Simulation summary

perovskite MoNaO3 by r2SCAN+rVV10 -> bulk modulus 218 GPa
W2B3 in P-3m1, trigonal by DFT-r2SCAN -> bulk modulus 313 GPa